Simulation summary

Mo(110) slab with a p(2×1) array of O adatoms in threefold-coordinated hollows (½ monolayer), surface Mo atom (bonded to O and 10 Mo, and to I of the adsorbate; 1.1 Å below the adsorbate-free surface's top heavy atom) beside intact adsorbed SiH2I2, adsorbed at an areal density of 0.89/nm² by r²SCAN on r²SCAN+rVV10 geometries (remark: at best metastable, as a reacted form is lower) → Bader charge of Mo (ground state) 0.39 e, Bader charge of Mo (with the core hole, counting its charge) -0.04 e